Calculations on gaseous Cr(acac)3⁺ (triplet, cation of: tris(acetylacetonato)chromium) with ωB97M-V//ωB97X-D3(BJ) (remark: a ground state's spin is unsure; spin-contaminated) yield an electronic energy of the S = 2 state relative to the S = 1 state of 0.08 eV.